TM gives trigonal VMoSe₃Te in P3m1 a net spin moment of 0.15 μ_B/atom. SCAN+rVV10 predicts that tetragonal TiTaCd₂ in P4/mmm has a net spin moment of 0.29 μ_B/atom. AM05 predicts that TiAgAu in I4mm has a net spin moment of 0.10 μ_B/atom. HSE gives cubic NiMnCr₄Se₈ in F-43m (remark: doubtful) a net spin moment of 1.07 μ_B/atom. HSE predicts that rhombohedral VAu₃ in R-3m has a net spin moment of 0.81 μ_B/atom. GGA-PBEsol gives monoclinic OsAlO₄ in P2₁/c a net spin moment of 0.10 μ_B/atom. rMS-RPBEl predicts that cubic ScMnNiPt in F-43m (using the ScMnRhPt cell parameters) has a net spin moment of 1.22 μ_B/atom. LDA+U predicts that Ir2CrGaO8 in Immm has a net spin moment of 0.15 μ_B/atom.